Simulation summary

Calculations on GaInSSe (P3m1) (biaxial ε$_{∥}$ = +1.2%, (0001) plane) with MACE-MPA-0+D3(BJ) (machine-learned potential) yield a volume of 26.5 Å³/atom.
With SevenNet-0 (machine-learned potential), we obtain for GeScSbSe2Te2 (I-4m2) a volume of 28.7 Å³/atom.